Simulation summary

Within RPBE//r²SCAN+rVV10, the reaction O-H* + O-AlEt2* → (O)2AlEt* + C2H6 (later ligand exchange; following O-H* + AlEt3 → O-AlEt2* + C2H6; the grafted Al is bonded to one O and one OH of the surface) on a-InGaZnO₄ with 6.9 OH/nm² (1.16 nm² cell) (remark: r2SCAN+rVV10 missed its lab check on barriers; one patch of a glass that a learned potential made; other bonds change too; the products lie above the transition state; the saddle covers only part of the step) is found to have an activation barrier (largest rise from a minimum to a saddle) of 1.21 eV.
Within r²SCAN+rVV10, the reaction O-Cr(acac)2* + H2O → O-Cr(OH)(acac)* + Hacac (co-reactant's ligand exchange; following O-H* + Cr(acac)3 → O-Cr(acac)2* + Hacac; the grafted Cr is bonded to one O and one OH of the surface) on α-cristobalite SiO₂(101) with 4.9 Q3 silanols (single Si-OH) per nm² (1.63 nm² cell) (remark: this method missed its lab check on barriers; a lower path may exist; the saddle may be that of another motion) is found to have an activation barrier (from the adsorbed state) of 1.13 eV, a transition-state energy (relative to the separated reactants) of 0.24 eV and a reverse barrier (from the adsorbed products) of 0.05 eV.
The etch step COF2(g) → COF (on 1 P) + F (on 1 In) (COF2 breaking its C-F bond) on unpassivated InP(110) surface (1.47 nm² cell) was studied in r²SCAN+rVV10 (remark: not checked against measurements; the path starts from an adduct; the saddle covers only a later part of the step), where its activation barrier (from the adsorbed state) equals 0.04 eV, its transition-state energy (relative to the separated reactants) equals -0.68 eV and its overall barrier (largest rise from any state to a later one) equals 0.04 eV.
Within HSE06-D3(BJ)//r²SCAN+rVV10, the etch step (*Ge)2(*GeH)Ge(NH2) + H2O(g) → (*Ge)2Ge(NH2)(OH) + *GeH2 (H2O breaking the Ge-Ge dimer bond) on Ge(100)-(2×1), with one H on each dimer atom (1.28 nm² cell) (remark: r2SCAN+rVV10 missed its lab check on barriers) is found to have an activation barrier (from the adsorbed state) of 1.31 eV, a transition-state energy (relative to the separated reactants) of 0.91 eV and a reverse barrier of 0.96 eV.
The reaction N-H* + B(OMe)3 → N-B(OMe)2* + MeOH (first ligand exchange) on β-Si₃N₄(0001) (NH₂: 6.0/nm², NH: 6.0/nm²) (1.50 nm² cell) was studied in r²SCAN+rVV10 (remark: this method missed its lab check on barriers), where its activation barrier (from the adsorbed state) equals 1.14 eV, its transition-state energy (relative to the separated reactants) equals 0.57 eV, its reverse barrier (from the adsorbed products) equals 0.87 eV and its overall barrier (largest rise from any state to a later one, desorption included) equals 1.14 eV.
Within r²SCAN+rVV10, the reaction GaMe3 → GaMe2* + Me* (dissociative adsorption) on Co(0001) surface, no adsorbates or surface termination groups (0.84 nm² cell) (remark: this method missed its lab check on barriers; no saddle was found; the barrier from the intact adsorbed state is unknown) is found to have an activation barrier (from the start of the path) of 0.00 eV.
The ligand transfer F* + Zn(C2H5)2 → C2H5* + ZnF(C2H5), which hands C2H5 to a top Al atom (originally bonded to 2 O and 2 F) on amorphous Al₂O₃ surface with an F coverage of 7.2 nm⁻² (1.11 nm² cell) was studied in ωB97M-V//r²SCAN+rVV10 (remark: r2SCAN+rVV10 missed its lab check on barriers; one patch of a glass that a learned potential made; the surface is metastable, as it has a lower form), where its activation barrier (from the adsorbed state) equals 0.56 eV, its transition-state energy (relative to the separated reactants) equals -0.29 eV and its reverse barrier (from the adsorbed products) equals 0.25 eV.
Within HSE06-D3(BJ)//r²SCAN+rVV10 with a CCSD(T) cluster correction, the etch step (*Si)GeCl3 + HF(g) + H2O(g) → *SiH + GeCl3F(g) + H2O(g) (HF breaking the last Ge-Si back bond, with H2O as the proton's relay) on Si(111) surface with each topmost Si atom bonded to one H atom (1.15 nm² cell) (remark: r2SCAN+rVV10 missed its lab check on barriers) is found to have an activation barrier (from the adsorbed state) of 3.18 eV, a transition-state energy (relative to the separated reactants) of 2.49 eV and a reverse barrier (from the adsorbed products) of 2.58 eV.
The reaction SiH2Cl2(g) + Cl* → H* + SiHCl3(g) (exchange with a surface group; the two bonds swap partners) at a surface Sn atom next to Ge on Cl-passivated Ge(001)-(2×1) (2.56 nm² cell) was studied in HSE06-D3(BJ)//r²SCAN+rVV10 (remark: not checked against measurements), where its activation barrier (from the adsorbed state) equals 1.23 eV, its transition-state energy (relative to the separated reactants) equals 0.89 eV, its reverse barrier (from the adsorbed products) equals 1.42 eV and its overall barrier (largest rise from any state to a later one, desorption included) equals 1.23 eV.
Within RPBE//r²SCAN+rVV10, the reaction AlCl3(g) + NH2* → NH(AlCl2)* + HCl(g) (exchange with a surface group; the two bonds swap partners) at a surface In atom on otherwise unpassivated InN(101̄0) surface (a neighbouring N bears H, 1.61 nm² cell) (remark: not checked against measurements; a higher saddle may lie on the way; other bonds change too; the surface rearranged as it relaxed) is found to have an activation barrier (from an intermediate) of 2.00 eV, a transition-state energy (relative to the separated reactants) of -0.82 eV, a reverse barrier (largest rise from a minimum to a saddle) of 1.57 eV and an overall barrier (largest rise from any state to a later one, desorption included) of 2.17 eV.
Within r²SCAN on r²SCAN+rVV10 geometries, the reaction Si-C + H2S → Si-SH + H-C of one molecule with one Si-C bond in a-SiC:H with 42 at.% H (modeled as Si₄₀C₄₄H₆₀) (at the bond with the lowest transition state found) (remark: barely checked against measurements; the glass is a bond-switching model; probably about 0.2 eV too low, to judge by coupled cluster on molecules) is found to have an activation barrier (from the molecule's lowest state beside the bond) of 1.04 eV.
Within HSE06-D3(BJ)//r²SCAN+rVV10, the reaction H2(g) + Cl* → H* + HCl(g) (exchange with a surface group; the molecule's H atom bonds to the surface group's Cl atom, and the rest of the molecule stays on the surface) at a surface Al atom on otherwise uncovered AlN(112̄0) (a neighbouring N bears H, 1.07 nm² cell) (remark: not checked against measurements; no saddle was found) is found to have an activation barrier (from the adsorbed state) of 2.23 eV.
The ligand transfer O* + TiF4 → O-TiF3* + F*, which hands F to a top Zr atom (originally bonded to 6 O) on clean m-ZrO₂(1̄11) (1.33 nm² cell) was studied in RPBE//r²SCAN+rVV10 (remark: not checked against measurements), where its activation barrier (from the adsorbed state) equals 0.10 eV, its transition-state energy (relative to the separated reactants) equals -0.77 eV, its reverse barrier equals 0.15 eV and its overall barrier (largest rise from any state to a later one) equals 0.10 eV.
Within HSE06-D3(BJ)//r²SCAN+rVV10, the reaction O-ZnEt* + H2O → O-Zn(OH)* + C2H6 (co-reactant's ligand exchange; following O-H* + ZnEt2 → O-ZnEt* + C2H6; the grafted Zn is bonded to one O and one OH of the surface) on hydroxylated rutile SnO₂(110) with 4.7 terminal OH and 4.7 bridging OH per nm² (1.29 nm² cell) (remark: r2SCAN+rVV10 missed its lab check on barriers; a lower path may exist; sensitive to the slab's thickness) is found to have an activation barrier (from the adsorbed state) of 1.13 eV and a transition-state energy (relative to the separated reactants) of 0.28 eV.
Within RPBE//r²SCAN+rVV10, the reaction O-H* + Ti(NMe2)4 → O-Ti(NMe2)3* + HNMe2 (first ligand exchange) on Si₀.₅Ge₀.₅(100), with OH on each dimer's Si and H on its Ge, on alternate sides of the row (1.22 nm² cell) (remark: r2SCAN+rVV10 missed its lab check on barriers; one random arrangement of the alloy) is found to have an activation barrier (from the adsorbed state) of 0.06 eV, a transition-state energy (relative to the separated reactants) of 0.42 eV, a reverse barrier (from the adsorbed products) of 0.36 eV and an overall barrier (largest rise from any state to a later one, desorption included) of 0.42 eV.
Within RPBE//r²SCAN+rVV10, the reaction OH* → O* + H* (ligand's decomposition on a metal; following H2O → OH* + H) on Al(111) surface, no adsorbates or surface termination groups (1.10 nm² cell) (remark: not checked against measurements) is found to have an activation barrier of 0.91 eV and a reverse barrier of 1.28 eV.